Calculated properties

rhombohedral In6WO12 [R-3, No. 148] by r2SCAN → mean linear thermal expansion (100 K) 3.1 ppm/K, mean linear thermal expansion (200 K) 5.6 ppm/K, mean linear thermal expansion (300 K) 6.9 ppm/K, mean linear thermal expansion (400 K) 7.6 ppm/K, mean linear thermal expansion (500 K) 8.0 ppm/K, mean linear thermal expansion (700 K) 8.4 ppm/K
cubic CoSb3 [Im-3, No. 204] by r2SCAN → mean linear thermal expansion (1000 K) 9.0 ppm/K, mean linear thermal expansion (1300 K) 9.1 ppm/K
rutile MgF2 by r2SCAN → mean linear thermal expansion (1000 K) 12.9 ppm/K
YAG (Y3Al5O12) [Ia-3d] by r2SCAN → mean linear thermal expansion (1000 K) 8.7 ppm/K, mean linear thermal expansion (1300 K) 8.8 ppm/K
corundum-type In2O3 by r2SCAN → mean linear thermal expansion (100 K) 2.0 ppm/K, mean linear thermal expansion (200 K) 4.7 ppm/K, mean linear thermal expansion (300 K) 6.2 ppm/K, mean linear thermal expansion (400 K) 7.0 ppm/K, mean linear thermal expansion (500 K) 7.4 ppm/K, mean linear thermal expansion (700 K) 7.8 ppm/K [observed: In2O3 (Ia-3): linear thermal expansion coefficient 6.9 10⁻⁶/K (293 K)]
tetragonal Ta4N5 [I4/m, No. 87] by r2SCAN → mean linear thermal expansion (1000 K) 7.1 ppm/K, mean linear thermal expansion (1300 K) 7.2 ppm/K
cubic Ti7TaN8 [Fm-3m, No. 225] by r2SCAN → mean linear thermal expansion (100 K) 2.9 ppm/K, mean linear thermal expansion (200 K) 5.8 ppm/K, mean linear thermal expansion (300 K) 7.4 ppm/K, mean linear thermal expansion (400 K) 8.3 ppm/K, mean linear thermal expansion (500 K) 8.7 ppm/K, mean linear thermal expansion (700 K) 9.2 ppm/K
orthorhombic GdTiO3 [Pnma, No. 62] by r²SCAN+U → mean linear thermal expansion (100 K) 3.7 ppm/K, mean linear thermal expansion (200 K) 7.2 ppm/K, mean linear thermal expansion (300 K) 8.8 ppm/K, mean linear thermal expansion (400 K) 9.6 ppm/K, mean linear thermal expansion (500 K) 10.0 ppm/K, mean linear thermal expansion (700 K) 10.3 ppm/K